Simulation summary

Compound; Space group; System; Functional; Remark; Result
monoclinic PtPd2NiGe4; Pm; +4.5% [001] uniaxial strain, lateral dimensions fixed; DFT (r2SCAN); -; "mean nearest-neighbour distance 2.470 Å; d_min(Ge–first shell) 2.444 Å; distance from Ge to its farthest first-shell neighbor 2.919 Å"
MnAl; P4/mmm; spins 120° spiral; DFT-PBEsol; -; mean nearest-neighbour distance 2.579 Å
V5Ag7; C2/m; on the lattice of V5Pd7; DFT-PBEsol; doubtful; "mean nearest-neighbour distance 2.642 Å; ⟨d⟩ from the Ag site to its 12 NNs 2.696 Å"
cubic Ba2TiSnO6; Fm-3m; (001)-plane biaxial strain: -2.25%, cell clamped out of plane; DFT-PBEsol; -; "mean nearest-neighbour distance 2.120 Å; d_min(Sn–first shell) 2.030 Å; distance from Sn to its farthest first-shell neighbor 2.074 Å"
cubic sodium selenoantimonate (Na3SbSe4); I-43m; same cell size and shape as Na3SbS4; DFT-PBEsol; -; "mean nearest-neighbour distance 2.660 Å; average distance from the Se site to the atoms in its nearest-neighbour shell 2.494 Å"
Ag8Li; P-3m1; on the lattice of Ag8Cu; DFT (r2SCAN); -; "mean nearest-neighbour distance 2.829 Å; ⟨d⟩ from the Li site to its 12 NNs 2.813 Å"
monoclinic InSb3S2Te4; Pm; (001)-plane biaxial strain: +2%, cell clamped out of plane; HSE06+D3; -; "mean nearest-neighbour distance 2.736 Å; d_min(In–first shell) 2.507 Å; distance from In to its farthest first-shell neighbor 3.591 Å"
In2TiF6; P-3m1; +2.4% uniaxial strain along [1-100], other dimensions held; hybrid DFT (HSE06); -; "mean nearest-neighbour distance 2.046 Å; d_min(F–first shell) 1.875 Å; distance from F to its farthest first-shell neighbor 1.878 Å"
tetragonal ordered Sn0.2Si0.8; I-4m2; same cell size and shape as GeSi4; DFT (r2SCAN); -; "mean nearest-neighbour distance 2.341 Å; ⟨d⟩ from the Sn site to its 4 NNs 2.477 Å"
FeSi-type ruthenium monosilicide; -; +2.4% [110] uniaxial strain, lateral dimensions fixed; hybrid DFT (HSE06); -; "mean nearest-neighbour distance 2.373 Å; d_min(Si–first shell) 2.360 Å; distance from Si to its farthest first-shell neighbor 2.986 Å"
Pb2FeNbO6; Fm-3m; on the lattice of Pb2AlNbO6; DFT (r2SCAN); -; "mean nearest-neighbour distance 2.109 Å; ⟨d⟩ from the Fe site to its 6 NNs 1.936 Å"
tetragonal Bi8O8Te3S; P4/mmm; +3% shear, axes [110] and [001]; DFT (r2SCAN); -; "mean nearest-neighbour distance 2.511 Å; d_min(O–first shell) 2.291 Å; distance from O to its farthest first-shell neighbor 2.381 Å"
Ti3Sn; Pm-3m; +2.25% shear strain between [110] and [001]; DFT (r2SCAN); -; "mean nearest-neighbour distance 2.914 Å; d_min(Ti–first shell) 2.914 Å; distance from Ti to its farthest first-shell neighbor 2.961 Å"
cubic TiNbZn4; F-43m; (001)-plane biaxial strain: -4.5%, cell clamped out of plane; DFT (r2SCAN); -; "mean nearest-neighbour distance 2.522 Å; d_min(Nb–first shell) 2.814 Å; distance from Nb to its farthest first-shell neighbor 2.970 Å"
rhombohedral Cd5Zn2Se2Te5; R3m; +2.4% [0001] uniaxial strain, lateral dimensions fixed; DFT (r2SCAN); -; "mean nearest-neighbour distance 2.727 Å; d_min(Se–first shell) 2.659 Å; distance from Se to its farthest first-shell neighbor 2.717 Å"
Cr4SnS8; F-43m; spins up-up-down-down; DFT-PBEsol; -; mean nearest-neighbour distance 2.366 Å
ZnZrO3; R3c; on the lattice of ZnTiO3; DFT-PBEsol; -; "mean nearest-neighbour distance 1.938 Å; ⟨d⟩ from the Zr site to its 3 NNs 1.979 Å"
rhombohedral Y2ScRu9; R-3m; same cell size and shape as Y2ScFe9; DFT (r2SCAN); -; "mean nearest-neighbour distance 2.589 Å; average distance from the Ru site to the atoms in its nearest-neighbour shell 2.533 Å"
TiCrSb; Pnma; on the lattice of ZrCrSb; DFT-PBEsol; -; "mean nearest-neighbour distance 2.737 Å; ⟨d⟩ from the Ti site to its 15 NNs 3.215 Å"
Ge2ZnS2Te; P-3m1; on the lattice of Ge2SnS2Te; DFT (r2SCAN); -; "mean nearest-neighbour distance 2.820 Å; ⟨d⟩ from the Zn site to its 6 NNs 2.736 Å"
rhombohedral In2Al5As4Sb3; R3m; same cell size and shape as Ga2Al5As4Sb3; DFT (r2SCAN); -; "mean nearest-neighbour distance 2.488 Å; ⟨d⟩ from the In site to its 4 NNs 2.658 Å"
tetragonal CrPt4Ni3; I4/mmm; -3.6% [001] uniaxial strain, lateral dimensions fixed; DFT-PBEsol; -; "mean nearest-neighbour distance 2.565 Å; d_min(Ni–first shell) 2.562 Å; distance from Ni to its farthest first-shell neighbor 2.678 Å"
monoclinic ordered Zn0.25Hg0.75P2; C2/m; (100)-plane biaxial strain: +1.5%, cell clamped out of plane; r2SCAN+D3(BJ); -; "mean nearest-neighbour distance 2.296 Å; d_min(Hg–first shell) 2.482 Å; distance from Hg to its farthest first-shell neighbor 2.496 Å"
tetragonal Ag8Ni; I4/mmm; (001)-plane biaxial strain: +3%, cell clamped out of plane; DFT (r2SCAN); -; "mean nearest-neighbour distance 2.853 Å; d_min(Ag–first shell) 2.839 Å; distance from Ag to its farthest first-shell neighbor 3.047 Å"